First-principles data

According to LDA, Cu2Ta (#227) has a D(E) averaged from about 0.2 eV below to about 0.2 eV above EF of 1.695 states/eV per atom.
According to HSE06, TiAgPtAl (I-4m2) has a D(E) averaged from about 0.2 eV below to about 0.2 eV above EF of 0.255 states/eV per atom and a mean Fermi velocity ⟨vF⟩ of 3.265 10⁵ m/s.
According to TASK, CTe2 (Cmce) (at 4 GPa) has a D(E) averaged from about 0.2 eV below to about 0.2 eV above EF of 0.104 states/eV per atom.
According to MN15-L, CuSnCd2O4 (#44) has a D(E) averaged from about 0.2 eV below to about 0.2 eV above EF of 0.244 states/eV per atom.
According to HSE06, Co2LuAs2 (#139) has a D(E) averaged from about 0.2 eV below to about 0.2 eV above EF of 0.231 states/eV per atom, a spin polarisation near the Fermi level of 0.54 % and a maximum local spin moment of 1.117 μ_B.
At the LDA level, FeCo3Mn4 (#123) shows a D(E) averaged from about 0.2 eV below to about 0.2 eV above EF of 1.107 states/eV per atom, a spin polarisation near the Fermi level of 71.79 %, a Hill-averaged shear modulus GH of 105.5 GPa, a Hill-averaged Young's modulus of 277.8 GPa, a C11 of 328.1 GPa and a C12 of 215.8 GPa.
According to r²SCAN, Ti3Si5Ge (C2) (-1.5% uniaxial strain along [100]) has a D(E) averaged from about 0.2 eV below to about 0.2 eV above EF of 0.387 states/eV per atom, an E(ε) − E(0) of 3.183 meV/atom and a uniaxial stress σ (positive in tension) of -4.851 GPa.
According to HSE06, MnWTi (#107) (under biaxial strain of +2% in the (110) plane) has a D(E) averaged from about 0.2 eV below to about 0.2 eV above EF of 0.273 states/eV per atom and a mean Fermi velocity ⟨vF⟩ of 7.050 10⁵ m/s.
At the vdW-DF-cx level, AlAg2BaTe4 (#121) (lattice parameters set to BaAg2AlSe4 values) shows a D(E) averaged from about 0.2 eV below to about 0.2 eV above EF of 0.327 states/eV per atom.
According to PBEsol, VTi3B4 (#8) has a D(E) averaged from about 0.2 eV below to about 0.2 eV above EF of 0.488 states/eV per atom.
According to HSE06, In4Al2La3 (#12) has a D(E) averaged from about 0.2 eV below to about 0.2 eV above EF of 0.342 states/eV per atom.
According to LDA, Al3Zr2 (#43) (under biaxial strain of -3% in the (001) plane) has a D(E) averaged from about 0.2 eV below to about 0.2 eV above EF of 0.564 states/eV per atom.
At the SG4 level, Pd3YbB2 (#191) shows a D(E) averaged from about 0.2 eV below to about 0.2 eV above EF of 0.336 states/eV per atom.
According to r2SCAN+SOC, Cu3Sr2O5 (#65) (ε_[100] = +1.6%, uniaxial) has a D(E) averaged from about 0.2 eV below to about 0.2 eV above EF of 0.316 states/eV per atom, an E(ε) − E(0) of 1.964 meV/atom and a uniaxial stress σ (positive in tension) of 2.945 GPa.
At the LDA level, Fe3VTa2 (#166) (under biaxial strain of +4.5% in the (0001) plane) shows a D(E) averaged from about 0.2 eV below to about 0.2 eV above EF of 1.301 states/eV per atom, a maximum local spin moment of 0.000 μ_B, an E(ε) − E(0) of 65.79 meV/atom and a mean in-plane stress (negative in compression) of 17.75 GPa.
At the LDA level, ordered LaAuAl0.5In0.5Ga2 (#25) shows a D(E) averaged from about 0.2 eV below to about 0.2 eV above EF of 0.295 states/eV per atom.
At the LDA level, ThCr2Si2-type Co2NpSi2 (remark: not the ground state) shows a D(E) averaged from about 0.2 eV below to about 0.2 eV above EF of 1.938 states/eV per atom, a spin polarisation near the Fermi level of 68.02 % and a maximum local spin moment of 3.036 μ_B.
At the r²SCAN level, hcp Fe (P63/mmc) (+1% uniaxial strain along [1-100]) shows a D(E) averaged from about 0.2 eV below to about 0.2 eV above EF of 1.147 states/eV per atom, a mean Fermi velocity ⟨vF⟩ of 3.731 10⁵ m/s, an E(ε) − E(0) of 1.660 meV/atom and a uniaxial stress σ (positive in tension) of 5.101 GPa.
According to HSE06, IrAg7 (Fm-3m) (at 6 GPa) has a D(E) averaged from about 0.2 eV below to about 0.2 eV above EF of 0.311 states/eV per atom.
According to HSEsol, Pb2Mn2Ba (#139) has a D(E) averaged from about 0.2 eV below to about 0.2 eV above EF of 0.171 states/eV per atom and a maximum local spin moment of 4.386 μ_B.
According to PBEsol, Co3DyB2 (#191) (remark: doubtful) has a D(E) averaged from about 0.2 eV below to about 0.2 eV above EF of 1.430 states/eV per atom.
According to r²SCAN, Pd2Ti (#139) (at a pressure of 20 GPa) has a D(E) averaged from about 0.2 eV below to about 0.2 eV above EF of 0.584 states/eV per atom and a mean Fermi velocity ⟨vF⟩ of 3.718 10⁵ m/s.
According to r2SCAN+SOC, TaSiGe (P3112) (-0.8% uniaxial strain along [0001]) has a D(E) averaged from about 0.2 eV below to about 0.2 eV above EF of 0.318 states/eV per atom, an E(ε) − E(0) of 1.281 meV/atom and a uniaxial stress σ (positive in tension) of -3.591 GPa.
At the SCAN level, PdAgCo4 (#123) shows a D(E) averaged from about 0.2 eV below to about 0.2 eV above EF of 0.741 states/eV per atom, a spin polarisation near the Fermi level of -63.98 % and a maximum local spin moment of 1.956 μ_B.
According to SOGGA, Pt2In3 (P-3m1) has a D(E) averaged from about 0.2 eV below to about 0.2 eV above EF of 0.251 states/eV per atom.
At the optB88-vdW level, W2V3 (#12) shows a D(E) averaged from about 0.2 eV below to about 0.2 eV above EF of 1.046 states/eV per atom.
At the r²SCAN level, Co2Ag3Ru (#156) shows a D(E) averaged from about 0.2 eV below to about 0.2 eV above EF of 0.675 states/eV per atom, a spin polarisation near the Fermi level of -39.16 % and a maximum local spin moment of 2.085 μ_B.
According to r²SCAN, Al2CoIr2FeNb2 (#115) has a D(E) averaged from about 0.2 eV below to about 0.2 eV above EF of 0.380 states/eV per atom, a spin polarisation near the Fermi level of 92.10 % and a maximum local spin moment of 1.574 μ_B.
At the SCAN level, Au4B (R-3m) (-2.4% biaxial strain in the (0001) plane) shows a D(E) averaged from about 0.2 eV below to about 0.2 eV above EF of 0.344 states/eV per atom.
According to SCAN, Co3RuMo2 (#166) has a D(E) averaged from about 0.2 eV below to about 0.2 eV above EF of 0.871 states/eV per atom, a spin polarisation near the Fermi level of -15.27 % and a maximum local spin moment of 1.685 μ_B.
At the HSE12s level, Y2PdAu3Ga4 (P-4m2) (on the lattice of Y2PdCu3Ga4) shows a D(E) averaged from about 0.2 eV below to about 0.2 eV above EF of 0.381 states/eV per atom.
According to PBEsol, TaGeSe2 (#194) has a D(E) averaged from about 0.2 eV below to about 0.2 eV above EF of 0.421 states/eV per atom, a Hill-averaged shear modulus GH of 31.71 GPa, a Hill-averaged Young's modulus of 83.08 GPa, a C11 of 143.0 GPa, a C12 of 37.57 GPa and a C13 of 26.08 GPa.